Simulation summary

V5Ru2Fe (I4/mmm), +1% [001] uniaxial strain / LDA / density of states within about 0.2 eV of the Fermi energy: 0.914 states/eV per atom
Ir3Al (I4/mcm), biaxial ε∥ = +1%, (001) plane / PBEsol / density of states within about 0.2 eV of the Fermi energy: 0.807 states/eV per atom / strain-induced change in total energy: 3.623 meV atom⁻¹ / average of the two in-plane principal stresses (tension taken as positive): 3.965 GPa
SRO (P6_3mc), at 15 GPa / PBEsol / density of states within about 0.2 eV of the Fermi energy: 0.663 states/eV per atom
Zr2PbP (P6_3/mmc), biaxial ε∥ = -1.5%, (10-10) plane / HSE06 (remark: doubtful: the average over energy may be far from the value at the Fermi level itself, and can even change the other way) / density of states within about 0.2 eV of the Fermi energy: 0.549 states/eV per atom